Computed values

Formula	Space group	Case	Theory	Remark	Result
protonolysis reaction MoF₆(g) + HCl(g) → MoClF₅(g) + HF(g)	-	-	ωB97M-V//ωB97X-D3(BJ)	this method missed its lab check on activation energies; part of the path wasn't followed, so the barrier may be higher	activation enthalpy at 298 K relative to the separated reactants on the singlet surface 91.6 kJ/mol
gallium nitride (GaN)	P6₃mc, #186	edge-type threading dislocation, Burgers vector 1/3⟨11-20⟩, line along [0001], glide plane (1-100), core structure: 8 ring, dipole array with cores 18 Å apart	dielectric-dependent r²SCAN hybrid on r²SCAN geometries	not checked against measurements	dislocation line energy (core + elastic) 2.537 eV/Å
O vacancy occupied by a single H atom in amorphous In-Ga-Zn-O (In:Ga:Zn = 4:2:3)	-	defect charge -1, H bridging two In at 1.83 and 2.09 Å, H to nearest O 2.43 Å	DFT (r2SCAN)	a learned potential made the glass; this method's wavenumbers just missed their lab check	highest harmonic wavenumber of H 1435 cm-1; Bader net charge on hydrogen -0.46 e
ZrO₂, polar orthorhombic phase (Pca21)	-	(001)-oriented film, ε = -2% (biaxial), monodomain, x1 along the long cell axis, x3 along P referenced to fluorite	DFT (PBEsol)	not checked against measurements	C11 435 GPa; C22 382 GPa; C33 395 GPa; C23 146 GPa; C13 139 GPa; C12 196 GPa
Ru(CH₂CHCCH₂)* → Ru* + CH₂CHCCH₂* on the Ru(10-15) surface	-	-	harmonic transition-state theory on optB88-vdW//rev-vdW-DF2	the same calculation in rev-vdW-DF2 missed its lab check on barriers	decadic logarithm of the forward rate coefficient in s⁻¹ at 200 °C 3.5; decadic logarithm of the forward rate coefficient in s⁻¹ at 300 °C 5.2; decadic logarithm of the forward rate coefficient in s⁻¹ at 400 °C 6.4; log10 of the backward rate constant in site⁻¹ s⁻¹ at 300 °C and unit coverages 5.7
InGaZnO₄ quenched into the amorphous state at 270 K ps⁻¹	-	Ga atom (neighbours O at 1.83, 1.87, 1.89 and 1.90 Å; nearest metal Zn at 2.94 Å; 4.63 Å from the defect) at an O vacancy (charge +1; the missing O was bonded to 1 In, 1 Ga and 2 Zn; nearest metals Ga at 1.8 Å, In at 2.1 Å, Zn at 2.3 Å, Zn at 2.5 Å and In at 3.6 Å)	LAK on r²SCAN geometries	not checked against measurements; a learned potential made the glass; the isotropic part lacks core polarization; this form is never the stable one in HSE06	isotropic hyperfine coupling a_iso of gallium-69 62.2 MHz; principal ⁶⁹Ga hyperfine coupling constant of smallest magnitude 58.3 MHz; intermediate-magnitude ⁶⁹Ga A-tensor principal component 58.5 MHz; principal ⁶⁹Ga HFCC (largest in magnitude) 69.7 MHz
(11-20) 180° domain wall in wurtzite AgI	-	inversion domain boundary of armchair type, -3% equibiaxial strain ⊥ c	r²SCAN+rVV10	-	mean bond distance around Ag atoms in the domain interior 2.808 angstrom; average silver bond length at the domain wall 2.844 angstrom; mean bond length of Ag at the moving wall's transition state 2.860 angstrom
Lu₂MgGe₂	P4/mbm, #127	r2SCAN lattice parameters and atomic positions	hybrid DFT (HSE06)	-	product of bulk resistivity and electron mean free path for current along a, with constant mean free path 43.6 ×10⁻¹⁶ Ω m²; ρ₀λ product along c (constant mean free path approximation) 22.3 ×10⁻¹⁶ Ω m²; ρ0λ from the directionally averaged conductivity in the constant-mean-free-path approximation 33.1 ×10⁻¹⁶ Ω m²
the gas-phase reaction GaI3 + HF → GaFI2 + HI	-	-	r²SCAN-D4//PBE0-D3(BJ)	-	molar enthalpy of reaction, Δ_rH_m, at 298 K 40.2 kJ/mol
hydroxylated bixbyite Y2O3(111), with 3.1 bridging OH per nm²	-	surface Y atom (bonded to 5 O; 1.4 Å below the adsorbate-free surface's top heavy atom) beside the adsorbed product of the step O-H* + HfCl4 → O-HfCl3* + HCl, coverage 0.52 per nm²	r²SCAN on r²SCAN+rVV10 geometries	the product may have lower forms	ground-state q_Bader(Y) 2.20 e; q_Bader(Y) with the core hole (hole charge included) 2.50 e
Rh(CO)₂* → Rh(CO)* + CO* on Si-terminated RhSi(011) (MnP-type, b < a < c)	-	-	optB88-vdW//rev-vdW-DF2	the same calculation in rev-vdW-DF2 missed its lab check	Ea from the adsorbed reactant 0.87 eV
gaseous GeH(CF3)	-	name: hydrido(trifluoromethyl)germanium	ωB97M-V without VV10//ωB97X-D3(BJ)	not checked against measurements	α_iso (static, electronic) 7.34 Å3
gaseous Sn(SiH3)⁻	-	triplet, anion of: (silyl)tin	B2GP-PLYP-D3(BJ)//ωB97X-D3(BJ)	the singlet is spin-contaminated, so the true gap is probably about twice this	singlet–triplet splitting ΔEST (singlet minus triplet, no ZPE) 0.22 eV
gas-phase dissociative ionization e⁻ + SeH(OtBu) → SeH + OtBu⁺ (rearranged) + 2 e⁻	-	-	B2GP-PLYP-D3(BJ)//ωB97X-D3(BJ)	not checked against measurements	thermochemical threshold at 0 K 8.03 eV
S-site-doped 2H-WS₂ (P63/mmc) with an atomic ratio P/(S + P) of 1% (3.7×10²⁰ cm⁻³)	-	layered bulk, neutral dopants in a periodic supercell, undoped r2SCAN+rVV10 lattice parameters, without SOC	r²SCAN on r²SCAN+rVV10 geometries	not checked against measurements	p/NA 1
parallel bilayer of MoS2 with its upper layer shifted 1/6 of the cell's long diagonal from AbA AbA stacking	-	at +1% biaxial strain, sites lettered from the bottom, anions in capitals, AbA BcB is at 1/3	r²SCAN+rVV10	not checked against measurements	relative energy with respect to AbA BcB stacking 44.96 meV per unit cell; spacing of the atomic planes bounding the van der Waals gap 3.454 angstrom; potential step (top vacuum minus bottom vacuum) -9.1 mV